[DFT-PBEsol] tetragonal ordered Cd0.8Hg0.2S (No. 119): C13 = 54.85 GPa, C33 = 73.27 GPa, C44 = 25.77 GPa, Poisson's ratio (Hill) = 0.371, isotropic aggregate VP = 3.942 km/s, transverse sound velocity vt of the polycrystalline aggregate = 1.785 km/s
[DFT-HSE06] tetragonal VPdAl2 (No. 123): C13 = 122.9 GPa, C33 = 213.1 GPa, C44 = 94.55 GPa, Poisson's ratio (Hill) = 0.322, isotropic aggregate VP = 6.296 km/s, transverse sound velocity vt of the polycrystalline aggregate = 3.224 km/s
[DFT-PBEsol] rhombohedral Ba2SrV2O8 (No. 166): C13 = 62.18 GPa, C33 = 178.3 GPa, C44 = 31.77 GPa, Poisson's ratio (Hill) = 0.323, isotropic aggregate VP = 5.001 km/s, transverse sound velocity vt of the polycrystalline aggregate = 2.556 km/s
[DFT-PBEsol] trigonal Ba3Sc2WO9 (No. 164): C13 = 84.46 GPa, C33 = 263.3 GPa, C44 = 88.19 GPa, Poisson's ratio (Hill) = 0.245, isotropic aggregate VP = 6.256 km/s, transverse sound velocity vt of the polycrystalline aggregate = 3.637 km/s
[DFT-PBEsol] tetragonal NaLiTe (No. 131): C13 = 15.50 GPa, C33 = 39.66 GPa, C44 = 9.27 GPa, Poisson's ratio (Hill) = 0.295, isotropic aggregate VP = 3.486 km/s, transverse sound velocity vt of the polycrystalline aggregate = 1.880 km/s
[DFT-PBEsol] tetragonal MnPt8 (No. 139): C13 = 227.6 GPa, C33 = 344.8 GPa, C44 = 109.7 GPa, maximum atom-resolved spin moment = 3.638 μ_B, Poisson's ratio (Hill) = 0.354, isotropic aggregate VP = 4.365 km/s
[DFT-PBEsol] trigonal KRhTe2 (No. 164): C13 = 26.57 GPa, C33 = 60.18 GPa, C44 = 21.87 GPa, Poisson's ratio (Hill) = 0.268, isotropic aggregate VP = 3.655 km/s, transverse sound velocity vt of the polycrystalline aggregate = 2.057 km/s
[DFT-HSE06] rhombohedral ordered PtS1.75Te0.25 (No. 160): C13 = 35.47 GPa, C33 = 114.3 GPa, C44 = 29.30 GPa, Poisson's ratio (Hill) = 0.281, isotropic aggregate VP = 3.707 km/s, transverse sound velocity vt of the polycrystalline aggregate = 2.045 km/s
[DFT-HSE06] K2TeBr4I2 (I4/m): C13 = 7.12 GPa, C33 = 17.31 GPa, C44 = 5.35 GPa, Poisson's ratio (Hill) = 0.282, isotropic aggregate VP = 1.885 km/s, transverse sound velocity vt of the polycrystalline aggregate = 1.038 km/s
[PBEsol+U+D3(BJ)] rhombohedral Cd2BiSbO6 (No. 148): C13 = 96.93 GPa, C33 = 172.9 GPa, C44 = 61.85 GPa, Poisson's ratio (Hill) = 0.315, isotropic aggregate VP = 5.322 km/s, transverse sound velocity vt of the polycrystalline aggregate = 2.766 km/s
[HSE06+D3(BJ)] trigonal HfZr3S3Se5 (No. 156): C13 = 12.21 GPa, C33 = 58.41 GPa, C44 = 17.64 GPa, Poisson's ratio (Hill) = 0.208
[DFT-PBEsol] tetragonal Hf2ZrAg (No. 123): C13 = 100.7 GPa, C33 = 152.6 GPa, C44 = 74.23 GPa, direction-averaged Drude plasma frequency = 3.466 eV, intraband plasma energy for polarisation parallel to the basal plane = 3.689 eV, intraband plasma frequency ωp (E ∥ c) = 2.968 eV